First-principles data

When rhombohedral potassium silver bismuth chloride (KAg2BiCl6) [R3] is calculated with r2SCAN shifted to the HSE06 gap + SOC, the ordinary refractive index at 589 nm is 2.04 and the refractive index along the c axis at 589 nm is 2.00.
We ran r2SCAN shifted to the HSE06 gap on alpha-Li3AlH6 and found that its ordinary refractive index at 589 nm is 1.88 and its refractive index along the c axis at 589 nm is 1.86.